Formula	Symmetry	Theory	Average volume per atom [Å^3/atom]
Au1 Eu6 Pt2	P-31m	PET-OMat-S (machine-learned potential)	35.7